r2SCAN run on LaMgZnGa2 [I-4m2, no. 119] finished: lanthanum 5d occupation number per atom = 2.3, centroid of the occupied La 5d PDOS (EF = 0) = -2.02 eV, lanthanum 4f occupation number per atom = 0.1, centroid of the occupied La 4f PDOS (EF = 0) = -1.41 eV, zinc 3d occupation number per atom = 9.9, centroid of the occupied Zn 3d PDOS (EF = 0) = -7.31 eV
r2SCAN+U run on Rb3Li2UCl9 [P-3m1, no. 164] finished: valence band effective density of states Nv at 300 K = 3e+20 per cm³, valence-band separation Ev1 − Ev2 within the VBM spin channel = 0.05 eV, energy separation between the spin-up and spin-down valence-band maxima = 0.58 eV
r2SCAN run on YbCr2Si2 [I4/mmm, no. 139] finished: ε2^inter(3 eV) = 14, ε2^inter(5 eV) = 6.4
r2SCAN+U+rVV10 run on WMo2Br12 [P-31m, no. 162] finished: net spin moment = 0.00 μ_B/atom
r2SCAN run on Sc2Ti2Sn2O [I4/mmm] finished: density of states at the Fermi energy including spin-orbit interaction = 0.55 per eV per atom
r2SCAN+U+rVV10 shifted to the HSE06 gap run on MnPdO4 [C2/m] finished: refractive index extrapolated to infinite wavelength = 2.71, electronic dielectric constant = 7.32, real refractive index (589 nm) = 2.92, Δn (long-wavelength limit) = 0.646, 589 nm birefringence = 0.759, Abbe number Vd = 10
r2SCAN run on PbC4O4 [I41/amd] finished: valence-band separation Ev1 − Ev2 = 0.00 eV
r2SCAN+rVV10 run on InBr2 [Pnna, no. 52] finished: formation enthalpy = -0.89 eV atom⁻¹
r2SCAN run on Y2RhIn [P4/mmm, no. 123] finished: formation enthalpy = -0.74 eV atom⁻¹
HSE06 run on KNiInCl6 [P312, no. 149] finished: calculated energy band gap = 4.63 eV
r2SCAN+rVV10 run on SnGe2Se2S [Cmc21, no. 36] finished: conduction-band effective mass = 0.73 m0
r2SCAN+rVV10 run on OsI2F2 [Cmmm] finished: modulus of the Os atomic spin moment with SO coupling = 0.85 μB
r2SCAN run on ScRhAs [Pnma, no. 62] finished: ε2^inter(0.5 eV) = 30, ε2^inter(0.75 eV) = 14, ε2^inter(1 eV) = 16, ε2^inter(1.25 eV) = 17, ε2^inter(1.5 eV) = 20, ε2^inter(2 eV) = 17
r2SCAN+U run on SrFe2O4 [P21/c] finished: bulk modulus divided by modulus of rigidity = 2.55, vl = 5.37 km/s, transverse sound velocity = 2.73 km/s, mean sound velocity vm = 3.06 km/s, θD = 374 K, κ_min = 1.0 W/m-K
r2SCAN run on NiIr5S8 [F-43m] finished: closest Ni–S contact distance = 2.21 angstrom, closest Ir–S contact distance = 2.27 angstrom
r2SCAN run on Cu2GeSe3 [Cc] finished: bulk modulus divided by modulus of rigidity = 2.28, vl = 4.37 km/s, transverse sound velocity = 2.30 km/s, mean sound velocity vm = 2.57 km/s, θD = 275 K, κ_min = 0.64 W/m-K [measured: Cu2GeSe3 (Imm2): transverse speed of sound = 2.41 km/s (298 K, ultrasonic); Cu2GeSe3 (high-temperature cubic, F-43m): longitudinal speed of sound = 4.02 km/s (polycrystal, ultrasonic); Cu2GeSe3 (tetragonal): Debye temperature = 168 K (300 K)]